- Al₃Ir₂RhZr₃ (space group P6̄2m), (101̄0) face, 6.1-Å-thick slab: HSE computed band gap Eg 0.00 eV
- Au₄Ti (space group I4/m), (101) face, 16.9-Å-thick slab: r²SCAN electron work function 5.07 eV
- Cu2ZnSiS2Se2 (space group C2), Ni substituting for Cu, 1 in 8: HISS (remark: doubtful) computed largest gap near EF 2.348 eV
- Mn5Si3-type Si₃Y₅, point defect Cd_Si, substituted fraction x = 1/18: r2SCAN+SOC density of electronic states g(E) within roughly 0.4 eV on either side of the Fermi level 0.612 states/eV per atom
- CoGeV (space group F4̄3m), point defect Ge_V⁰, 24-site supercell, all Δμ = 0 relative to the elemental phases: OFR2 (remark: doubtful: it includes the strain energy of another functional's geometry) defect formation enthalpy ΔHf 1.66 eV
- GePt₃ (space group I4/mcm): r²SCAN a 5.533 angstrom, lattice parameter c 7.983 angstrom, crystal density 17.88 g/cm3, average nearest-neighbor distance 2.564 angstrom, Ge–neighbour distance averaged over the 12 closest atoms 2.798 angstrom
- Ge₁₁Sn₅ (space group Cm), point defect Bi_Sn (site 1 of 5), substituted fraction x = 1/15: MS2 (remark: doubtful) density of electronic states g(E) within roughly 0.4 eV on either side of the Fermi level 0.160 states/eV per atom
- FePd3 (space group I4/mmm): MEAM (force field) elastic stiffness c44 57.21 GPa, polycrystalline Poisson's ratio ν (Hill average) 0.381, polycrystalline longitudinal sound velocity 4.643 km/s, vt (polycrystal) 2.034 km/s, Debye temperature from elastic constants 282.1 K
- AlCsH₂ (space group Cmcm), (100) face, 11.9-Å-thick slab: r²SCAN E_vac − E_CBM 1.42 eV
- Nb₄Pt₅Sn₅ (space group I4̄), point defect Nb_Sn⁰ (4-fold site), simulation box of 28 atoms: GGA-PBEsol total spin magnetic moment of the cell 0.991 Bohr magnetons, maximum atom-resolved spin moment 0.297 Bohr magnetons
- GaInSTe, point defect Te_S⁰ in a sheet, simulation box of 36 atoms: SOGGA (remark: doubtful) E_vac − E_CBM 4.27 eV
- YbRu2Ge2 (space group I4/mmm), Fe substituting for Ru, 1 in 10: MGGAC (remark: 4f moments left out) density of electronic states g(E) within roughly 0.4 eV on either side of the Fermi level 0.513 states/eV per atom, spin polarisation in the vicinity of the Fermi level -6.89 %, total spin magnetic moment of the cell 2.508 Bohr magnetons, maximum atom-resolved spin moment 2.620 Bohr magnetons
- PtRhSr₄ (space group C2/c), (001) face, 5.6-Å-thick slab: WC electron work function 0.93 eV
- SrCeN2 (space group R-3m), (10-10) surface, 10.4 Å film: GGA-PBEsol computed band gap Eg 0.00 eV
- O₅PbSr₃ (space group P4̄3m): rSCAN computed band gap Eg 0.90 eV
- O₅Ta₂ (space group Cmmm), point defect As_Ta, substituted fraction x = 1/12: GGA-PBEsol a 3.824 angstrom, unit-cell parameter b 12.92 angstrom, lattice parameter c 3.827 angstrom, average distance from the dopant site to its 6 nearest neighbors 1.867 angstrom, ΔV/V (per-atom volumes) -1.882 %
- BiN₂U₂ (space group I4/mmm): PBEsol+SOC total magnetic moment per atom 0.50 μB/atom
- Hf₂N₅VZr₂ (space group C2/m): r²SCAN a 10.55 angstrom, unit-cell parameter b 3.196 angstrom, lattice parameter c 7.781 angstrom, crystal density 9.599 g/cm3, average nearest-neighbor distance 2.191 angstrom, β angle of the conventional unit cell 119.4 °
- FeLiNbSn (space group F4̄3m), (110) face, 8.6-Å-thick slab: PBEsol+DMFT computed band gap Eg 0.00 eV
- Bi₂Eu₃F₄S₄ (space group I4/mmm), atomically thin sheet, 1 monolayer: r2SCAN+D3(BJ) total magnetic moment per atom 1.59 μB/atom
- TiPdSi (space group Pnma), Mo substituting for Ti, 25% Mo: GGA-PBEsol computed gap between the highest occupied and lowest unoccupied levels 0.000 eV
- Al3Sb2As (space group Cmcm): GGA-PBEsol density of electronic states g(E) within roughly 0.4 eV on either side of the Fermi level 0.334 states/eV per atom, isotropic shear modulus μ (Hill approximation) 22.33 GPa, Hill Young's modulus EH 60.62 GPa, ω_max(Γ) of the simulation cell 327.7 cm^-1, mixing enthalpy with respect to P63/mmc AlAs and P63/mmc AlSb 9.613 meV per atom, polycrystalline Poisson's ratio ν (Hill average) 0.358
- Au₂BaCdMg (space group C2): r²SCAN density of electronic states g(E) within roughly 0.4 eV on either side of the Fermi level 0.465 states/eV per atom
- AgSrTe₃V (space group P2₁/m), (001) face, 9.4-Å-thick slab: GGA-PBEsol total magnetic moment per atom 0.33 μB/atom